First-principles data

[DD-RSH-CAM] cristobalite-like GeSe2 (I-42d, #122), Nb on the Ge site (remark: less sure for a partly filled d or f shell; this method missed its lab check): transition level above valence band (+1/0) = 0.94 eV, transition level below conduction band (+1/0) = 1.92 eV, transition level above valence band (0/-2) = 2.06 eV, transition level below conduction band (0/-2) = 0.80 eV